DFT results

According to HSE06, ordered Cu2HgSn0.5Ge0.5Se4 (No. 38) (shear strain of +0.75% between the [010] and [100] directions) has a calculated smallest direct gap of 0.400 eV. At the HSE12 level, InGa2BSb4 (No. 115) shows a calculated smallest direct gap of 0.455 eV. According to r2SCAN+D3(BJ), LaH2Br (R-3m) (remark: doubtful: two programs disagree under rev-vdW-DF2) has a hole mass (harmonic mean over directions) of 0.565 m_e. According to HSE06, Y2S3 (P21/m) (on the lattice of Bi2S3) has a calculated smallest direct gap of 3.007 eV. In experiments on unstrained Y2S3 (monoclinic, P21/m), the band gap is 2.58 eV. At the HSE06 level, BiAlO3 (No. 11) shows a volume of 13.2 Å³/atom. At the BEEF-vdW level, Ni3Cd (No. 139) (↑↓↑↓ spin stacking of (100) planes) shows a net magnetic moment of 0.00 μB/atom. At the PBEsol level, Ba2CuO3 (No. 71) ((001) in-plane biaxial strain of +2.4%) shows a density of states within about 0.2 eV of the Fermi level of 0.117 states/eV per atom, an energy relative to the unstrained cell of 8.123 meV/atom and a mean in-plane stress, positive in tension of 3.308 GPa. At the r2SCAN+D3(BJ) level, C3H6N8 (No. 2) (+2% (001) biaxial strain, out-of-plane dimension fixed) (remark: doubtful) shows a hole mass (harmonic mean over directions) of 3.136 m_e. According to r2SCAN, AlB4Sb3As2 (No. 160) has a density of 5.341 g/cm³, a mean distance to the nearest neighbour of 2.228 Å, a lattice constant a of 3.674 Å, a lattice constant c of 46.69 Å and a mean distance from the Sb site to its first shell of neighbours of 2.265 Å. At the r2SCAN level, Si3GeSn2 (No. 156) shows a lattice constant a of 4.100 Å, a lattice constant c of 20.63 Å, a density of 4.361 g/cm³, a mean distance to the nearest neighbour of 2.466 Å, a shortest distance from Sn to its first shell of neighbours of 2.547 Å and a longest distance from Sn to its first shell of neighbours of 2.830 Å. According to SCAN, InAlPAs (P3m1) has a volume of 24.1 Å³/atom. According to GLLB-SC, TlLi2BiCl6 (No. 148) has a mean electron effective mass of 0.97 m_e. According to MACE-MPA-0 (machine-learned potential), CuRu4Ni3 (No. 10) has a formation energy of 0.18 eV/atom. At the LDA level, Fe2Ir2Co2GaSi (No. 115) shows a volume of 11.8 Å³/atom. According to PET-OMAD-S+D3(BJ) (machine-learned potential), GeH3Cl (No. 36) has a lowest optical phonon at the zone centre (negative if imaginary) of 59.39 cm⁻¹. According to PET-OMat-S (machine-learned potential), Ir2Co5 (R-3m) (+2.25% biaxial strain in the (0001) plane) has a volume of 12.6 Å³/atom. At the r2SCAN level, Ta4PtCu3Al4 (Amm2) (at 10 GPa) shows a density of states within about 0.4 eV of the Fermi level of 0.552 states/eV per atom. At the PBEsol level, hexagonal Laves phase Mn2Co3Ge (-1.5% (11-20) biaxial strain, out-of-plane dimension fixed) shows a net magnetic moment of 1.58 μB/atom. At the PBEsol level, BaNiTe2O8 (No. 148) (remark: doubtful: the gap is so narrow that the bands may be inverted) shows a mean electron effective mass of 0.43 m_e. According to PBEsol, BeCd3S4 (I-42m) has an elastic Debye temperature of 279.6 K. At the MACE-MPA-0 (machine-learned potential) level, Cs3GeSb3 (Cm) (remark: without LO-TO splitting) shows a highest zone-center phonon frequency of 161 cm-1. At the r2SCAN+rVV10 level, ordered W0.5Mo0.5 (No. 35) shows a density of states within about 0.2 eV of the Fermi level of 0.503 states/eV per atom. At the PBEsol level, ZnSe (R3m) (+1.5% biaxial strain in the (0001) plane, other dimensions held) shows a mean electron effective mass of 0.09 m_e. Measurements on unstrained ZnSe (zincblende, F-43m) find an electron mass of 0.14 m_e (300 K). At the HSE06 level, RbNa2Au3BiAs (R3m) shows a calculated smallest direct gap of 0.870 eV.